Computed values

When AgIr3Rh2Sb4Se6Te2 (space group P-1) is calculated with r2SCAN+rVV10, the density is 9.33 g/cm³, the energy above competing phases is 37 meV/atom, the cohesive energy is 4.34 eV/atom and the states at Fermi level is 0.02 per eV per atom.
When MgBe7Te8 (space group F-43m) is calculated with r2SCAN+rVV10 with the gap of HSE06, with independent particles, the highest principal long-wave refractive index is 2.57 and the energy of the single oscillator that stands for its dispersion is 6.1 eV.